Calculated properties

Task: estimate the DFT-r2SCAN result for a neutral silver vacancy defect (site 2 of 7) in Ag14AlMg [Amm2, orthorhombic] (32-atom supercell, referenced to the pure elements) (remark: doubtful: it includes the strain energy of another functional's geometry).
Answer: defect formation energy 0.71 eV

Q: What does DFT-r2SCAN give for neutral antisite selenium on the bromine sublattice in a sheet of Br2PtSe2 (20-atom supercell, referenced to the pure elements)?
A: The defect formation energy is 1.43 eV.

Task: estimate the DFT-HSE06 result for a neutral zirconium vacancy defect (next to 5 N and 2 O) in N5O2Zr5 [C2/m, monoclinic] (36-atom supercell, referenced to the pure elements) (remark: doubtful: it includes the strain energy of another functional's geometry).
Answer: defect formation energy 7.44 eV

Task: estimate the PET-OMAD-S (machine-learned potential) result for a neutral scandium vacancy defect (next to 12 Al, 1 La and 3 Sc) in Al8LaSc3 [P3m1, trigonal] (36-atom supercell, referenced to the pure elements).
Answer: defect formation energy 2.56 eV

Q: What does DFT-r2SCAN give for a neutral lead vacancy defect (site 4 of 4) in Pb4Se4SnTe [Cm, monoclinic] (30-atom supercell, referenced to the pure elements)?
A: The defect formation energy is 1.79 eV.

Q: What does optB88-vdW give for a neutral antimony vacancy defect in BaBiSbZn [C2/m, monoclinic] (32-atom supercell, referenced to the pure elements) (remark: doubtful: it includes the strain energy of another functional's geometry)?
A: The defect formation energy is 1.67 eV.

Q: What does DFT-HSE06 give for neutral antisite hafnium on the indium sublattice in Hf6In2Pt [P-62m, hexagonal] (27-atom supercell, referenced to the pure elements) (remark: doubtful: it includes the strain energy of another functional's geometry)?
A: The defect formation energy is 0.83 eV.

Task: estimate the MACE-MPA-0 (machine-learned potential) result for a neutral O vacancy in LiOH [P4/nmm] (24-atom cell, from the pure elements) (remark: doubtful: it includes the strain energy of another functional's geometry).
Answer: defect formation energy 4.40 eV

Task: estimate the vdW-DF3-opt1 result for neutral hydrogen in an interstitial position in BaMgPdSr [R3m, rhombohedral] (28-atom supercell, referenced to the pure elements) (remark: doubtful: it includes the strain energy of another functional's geometry).
Answer: defect formation energy -0.57 eV

Task: estimate the BEEF-vdW result for a neutral gallium vacancy defect in AlGaMg3N4 [Cc, monoclinic] (36-atom supercell, referenced to the pure elements) (remark: doubtful: it includes the strain energy of another functional's geometry).
Answer: defect formation energy 4.48 eV

Task: estimate the DFT-PBEsol result for a neutral Rb vacancy in FrRb2TaTe4 [I-42m] (32-atom cell, from the pure elements).
Answer: defect formation energy 2.80 eV

Task: estimate the DFT-r2SCAN result for neutral antisite indium on the strontium sublattice (12-fold site) in In3O2Sr9 [P-3m1, trigonal] (28-atom supercell, referenced to the pure elements).
Answer: defect formation energy 0.86 eV

Q: What does MS-B86bl give for a neutral aluminum vacancy defect (13-fold site) in Al4Co3Cu [P4/mmm, tetragonal] (32-atom supercell, referenced to the pure elements) (remark: doubtful: it includes the strain energy of another functional's geometry)?
A: The defect formation energy is 2.46 eV.

Task: estimate the DFT-HSE06 result for a neutral sulfur vacancy defect (site 3 of 4) in MoNbS2Se2 [Pm, monoclinic] (24-atom supercell, referenced to the pure elements) (remark: doubtful: it includes the strain energy of another functional's geometry).
Answer: defect formation energy 3.55 eV

Task: estimate the DFT-HSE06 result for neutral hydrogen in an interstitial position in C3OZr4 [Cmmm, orthorhombic] (32-atom supercell, referenced to the pure elements) (remark: doubtful: it includes the strain energy of another functional's geometry).
Answer: defect formation energy 1.09 eV

Q: What does DFT-PBEsol give for a neutral B vacancy in AlBN2 [P-4m2] (32-atom cell, from the pure elements) (remark: doubtful: the cell, or its vacuum, may be too small for this result)?
A: The defect formation energy is 6.62 eV.

Task: estimate the DFT-r2SCAN result for a neutral molybdenum vacancy defect in CuMoZr2 [Fm-3m, cubic] (32-atom supercell, referenced to the pure elements).
Answer: defect formation energy 0.61 eV

Task: estimate the r2SCAN+rVV10 result for a neutral platinum vacancy defect (next to 4 Fe, 6 Ni and 2 Pt) in Fe2Ni3Pt3 [F222, orthorhombic] (32-atom supercell, referenced to the pure elements).
Answer: defect formation energy 2.28 eV

Task: estimate the DFT-r2SCAN result for a neutral Mg vacancy (11-fold site) in CaMg6In4 [P-6m2] (33-atom cell, from the pure elements) (remark: doubtful: the cells may differ in a second way, such as a distortion that only some of them made, so their differences needn't come from the stated change).
Answer: defect formation energy 0.84 eV

Q: What does PET-OMAD-S (machine-learned potential) give for neutral antisite silicon on the germanium sublattice in GeSi3TaW [P4mm, tetragonal] (24-atom supercell, referenced to the pure elements)?
A: The defect formation energy is -0.56 eV.

Q: What does DFT-r2SCAN give for the neutral tellurium self-interstitial in HgSe3Te3Zn5 [P3m1, trigonal] (36-atom supercell, referenced to the pure elements)?
A: The defect formation energy is 2.30 eV.

Q: What does DFT (LDA) give for neutral antisite scandium on the indium sublattice in ordered Sc0.125In0.125Al0.75N [P3m1, trigonal] (64-atom supercell, referenced to the pure elements) (remark: doubtful: it includes the strain energy of another functional's geometry)?
A: The defect formation energy is -4.17 eV.

Q: What does r2SCAN+SOC give for a neutral La vacancy (site 4 of 4) in La9ScSn2 [P4/mmm] (24-atom cell, from the pure elements) (remark: doubtful: it includes the strain energy of another functional's geometry)?
A: The defect formation energy is 0.99 eV.

Q: What does r2SCAN+rVV10 give for neutral oxygen in an interstitial position in ordered Sr0.5Ca0.5Y2S4 [R3m, rhombohedral] (28-atom supercell, referenced to the pure elements)?
A: The defect formation energy is -1.23 eV.

Task: estimate the DFT-HSE06 result for a neutral silicon vacancy defect (site 2 of 3) in IrPd3Sc2Si4 [P-4m2, tetragonal] (40-atom supercell, referenced to the pure elements) (remark: doubtful: it includes the strain energy of another functional's geometry).
Answer: defect formation energy 1.19 eV

Q: What does DFT-PBEsol give for a neutral Pt vacancy (site 3 of 5) in MnPt14Pd [P4/mmm] (32-atom cell, from the pure elements)?
A: The defect formation energy is 1.35 eV.

Task: estimate the DFT-r2SCAN result for neutral antisite sulfur on the tin sublattice (site 1 of 2) in PtS8Sn2Ti [P2/m, monoclinic] (24-atom supercell, referenced to the pure elements) (remark: doubtful: it includes the strain energy of another functional's geometry).
Answer: defect formation energy 3.25 eV

Q: What does OFR2 give for neutral antisite nickel on the vanadium sublattice in Ni3Se4V [P-43m, cubic] (32-atom supercell, referenced to the pure elements) (remark: doubtful: it includes the strain energy of another functional's geometry)?
A: The defect formation energy is 1.69 eV.

Task: estimate the DFT-HSE06 result for a neutral In vacancy (site 6 of 6) in In6GaAlN8 [Cm] (32-atom cell, from the pure elements) (remark: doubtful: it includes the strain energy of another functional's geometry).
Answer: defect formation energy 6.46 eV

Task: estimate the DFT-PBEsol result for neutral antisite magnesium on the platinum sublattice (site 4 of 5) in Mg4Pt5Sn6 [Cm, monoclinic] (45-atom supercell, referenced to the pure elements).
Answer: defect formation energy 2.36 eV

Task: estimate the DFT-HSE06 result for neutral antisite aluminum on the strontium sublattice in AlSr [Cmcm, orthorhombic] (32-atom supercell, Al-rich conditions) (remark: doubtful: it includes the strain energy of another functional's geometry).
Answer: defect formation energy -0.18 eV

Q: What does DFT-PBEsol give for a neutral barium vacancy defect in AgBaS2SeY [Cmcm, orthorhombic] (36-atom supercell, referenced to the pure elements)?
A: The defect formation energy is 5.92 eV.